Computed values

| compound | symmetry | functional | remark | result | expt. |
|---|---|---|---|---|---|
| trigonal bismuth telluroiodide | P3m1, no. 156 | r2SCAN+D3 | - | highest phonon at Γ with LO-TO splitting 155 cm⁻¹ | - |
| stannite-type copper cobalt tin sulfide | - | r2SCAN+rVV10 | with PBEsol+U's ε∞ | highest phonon at Γ with LO-TO splitting 351 cm⁻¹ | - |
| α-tin | - | rev-vdW-DF2 | the same as without the splitting, since it has no polar mode | highest phonon at Γ with LO-TO splitting 175 cm⁻¹ | zone-centre LO phonon 197 cm⁻¹ (α, 300 K) |
| cubic Mg3Al2Si3O12 | Ia-3d, no. 230 | HSEsol | - | highest phonon at Γ with LO-TO splitting 1088 cm⁻¹ | - |
| spinel LiTi2O4 | Fd-3m, no. 227 | vdW-DF3-opt2 | the same as without the splitting, since it is a metal in vdW-DF3-opt2 | highest phonon at Γ with LO-TO splitting 626 cm⁻¹ | - |
| wurtzite cadmium sulfide | P6_3mc, no. 186 | revPBE | - | highest phonon at Γ with LO-TO splitting 272 cm⁻¹ | zone-centre LO phonon 305 cm⁻¹ (wurtzite, A1, approximate) |
| tetragonal EuPd2Si2 | I4/mmm, no. 139 | BLYP | the same as without the splitting, since it is a metal in BLYP | highest phonon at Γ with LO-TO splitting 297 cm⁻¹ | - |
| 1T-titanium diselenide | - | r2SCAN+D3 | the same as without the splitting, since it is a metal in r²SCAN+D3 | highest phonon at Γ with LO-TO splitting 305 cm⁻¹ | - |
| B1 potassium iodide | - | HSE06 | - | highest phonon at Γ with LO-TO splitting 131 cm⁻¹; LO phonon at Γ 131 cm⁻¹ | zone-centre LO phonon 141 cm⁻¹ (at 77 or 295 K) |
| β-lead fluoride | - | r2SCANh | - | highest phonon at Γ with LO-TO splitting 332 cm⁻¹; LO phonon at Γ 332 cm⁻¹ | zone-centre LO phonon 340 cm⁻¹ (fluorite, 100 K) |
| alpha-lithium iridate | C2/m, no. 12 | B3LYP | - | highest phonon at Γ with LO-TO splitting 745 cm⁻¹ | - |